Calculated properties

LaCuOS (P4/nmm) was studied in r2SCAN, where its n(O 2p) per atom summed over filled states equals 4.6, its centroid of the occupied O 2p PDOS (E$_{VBM}$ = 0) equals -3.41 eV, its n(S 3p) per atom summed over filled states equals 4.9 and its centroid of the occupied S 3p PDOS (E$_{VBM}$ = 0) equals -3.80 eV.
Sr3Pd2P3 (Cmcm) was studied in r2SCAN, where its n(Pd 4d) per atom summed over filled states equals 9.4, its occupied Pd 4d band centre relative to E$_F$ equals -3.02 eV, its n(P 3p) per atom summed over filled states equals 4.3 and its occupied P 3p band centre relative to E$_F$ equals -2.79 eV.
Bi$_3$FeO$_6$ (Cmc2$_1$) was studied in r²SCAN+U, where its n(O 2p) per atom summed over filled states equals 5.0 and its centroid of the occupied O 2p PDOS (E$_{VBM}$ = 0) equals -2.70 eV.
Within r²SCAN+rVV10, C$_6$H$_5$BrN$_2$O (P2$_1$/c) is found to have a n(C 2p) per atom summed over filled states of 2.6, a centroid of the occupied C 2p PDOS (E$_{VBM}$ = 0) of -4.95 eV, a n(H 1s) per atom summed over filled states of 0.6, a centroid of the occupied H 1s PDOS (E$_{VBM}$ = 0) of -6.31 eV, a n(O 2p) per atom summed over filled states of 4.7 and a centroid of the occupied O 2p PDOS (E$_{VBM}$ = 0) of -2.64 eV.
Cs$_2$MnSnTe$_4$ (Fddd) was studied in r²SCAN+rVV10, where its n(Cs 5p) per atom summed over filled states equals 6.0, its centroid of the occupied Cs 5p PDOS (E$_{VBM}$ = 0) equals -8.48 eV, its n(Mn 3d) per atom summed over filled states equals 5.4, its centroid of the occupied Mn 3d PDOS (E$_{VBM}$ = 0) equals -2.83 eV, its n(Sn 5s) per atom summed over filled states equals 1.4 and its centroid of the occupied Sn 5s PDOS (E$_{VBM}$ = 0) equals -7.81 eV.
MgPd$_2$Cu$_2$ (C2/m) was studied in r2SCAN, where its n(Pd 4d) per atom summed over filled states equals 9.6, its occupied Pd 4d band centre relative to E$_F$ equals -2.98 eV, its n(Cu 3d) per atom summed over filled states equals 9.8 and its occupied Cu 3d band centre relative to E$_F$ equals -2.61 eV.
Within r2SCAN, YbZnSn (P63mc) is found to have a n(Yb 5d) per atom summed over filled states of 2.1, an occupied Yb 5d band centre relative to E$_F$ of -3.72 eV, a n(Yb 4f) per atom summed over filled states of 13.8, an occupied Yb 4f band centre relative to E$_F$ of -0.31 eV, a n(Zn 3d) per atom summed over filled states of 9.9 and an occupied Zn 3d band centre relative to E$_F$ of -7.91 eV.
Within r2SCAN, Ni$_5$GeP$_2$ (Immm) is found to have a n(Ni 3d) per atom summed over filled states of 8.8, an occupied Ni 3d band centre relative to E$_F$ of -2.39 eV, a n(Ge 4s) per atom summed over filled states of 1.6, an occupied Ge 4s band centre relative to E$_F$ of -9.38 eV, a n(Ge 4p) per atom summed over filled states of 3.0 and an occupied Ge 4p band centre relative to E$_F$ of -4.26 eV.
La$_2$Al$_3$Ge$_4$ (Cmce) was studied in r2SCAN, where its n(Ge 4s) per atom summed over filled states equals 1.3, its occupied Ge 4s band centre relative to E$_F$ equals -8.72 eV, its n(Ge 4p) per atom summed over filled states equals 2.8 and its occupied Ge 4p band centre relative to E$_F$ equals -3.16 eV.
Within r²SCAN+rVV10, TlBiHg$_2$Br$_4$ (Cm) is found to have a n(Hg 5d) per atom summed over filled states of 10, a centroid of the occupied Hg 5d PDOS (E$_{VBM}$ = 0) of -5.80 eV, a n(Br 4p) per atom summed over filled states of 5.4 and a centroid of the occupied Br 4p PDOS (E$_{VBM}$ = 0) of -2.84 eV.
C$_2$H$_{10}$N$_2$OS$_3$W (P2$_1$/c) was studied in r²SCAN+rVV10, where its n(C 2p) per atom summed over filled states equals 2.9, its centroid of the occupied C 2p PDOS (E$_{VBM}$ = 0) equals -6.04 eV, its n(O 2p) per atom summed over filled states equals 4.8, its centroid of the occupied O 2p PDOS (E$_{VBM}$ = 0) equals -3.33 eV, its n(S 3p) per atom summed over filled states equals 4.7 and its centroid of the occupied S 3p PDOS (E$_{VBM}$ = 0) equals -1.45 eV.
Within r2SCAN, Na5PaO5 (C2/m) is found to have a n(Pa 6d) per atom summed over filled states of 1.8, a centroid of the occupied Pa 6d PDOS (E$_{VBM}$ = 0) of -2.56 eV, a n(Pa 5f) per atom summed over filled states of 1.5, a centroid of the occupied Pa 5f PDOS (E$_{VBM}$ = 0) of -1.27 eV, a n(O 2p) per atom summed over filled states of 5.0 and a centroid of the occupied O 2p PDOS (E$_{VBM}$ = 0) of -1.47 eV.